We ran r2SCAN meta-GGA on clean, step-free C49 HfSi2(010) surface terminated by Si (termination whose next layer down is (Hf) at a depth of 2.10 Å, minimal surface unit cell) (remark: not checked against measurements) and found that its probability of electron reflection into another band is 0.00. We ran r2SCAN meta-GGA on Pd/Si-terminated Fe2P-type Pd2Si(0001) with a flat, clean surface (cut with its top layer 1.75 Å above the next (Pd/Si) layer, termination variant 2, primitive surface cell) (remark: not checked against measurements) and found that its probability of electron reflection into another band is 0.21. When D022 Al3Ti(112) with a flat, clean surface (1×1 lateral periodicity) is calculated with r2SCAN meta-GGA (remark: not checked against measurements), the probability of electron reflection into another band is 0.21. When Al-terminated L12 Al3Zr(100) with a flat, clean surface (1×1 lateral periodicity) is calculated with r2SCAN meta-GGA (remark: not checked against measurements), the probability of electron reflection into another band is 0.10. We ran r2SCAN meta-GGA on fcc Rh(211) with a flat, clean surface (primitive surface cell) (remark: not checked against measurements) and found that its probability of electron reflection into another band is 0.41. When CsCl-type RuAl(110) with a flat, clean surface (primitive surface cell) is calculated with r2SCAN meta-GGA (remark: not checked against measurements), the probability of electron reflection into another band is 0.29.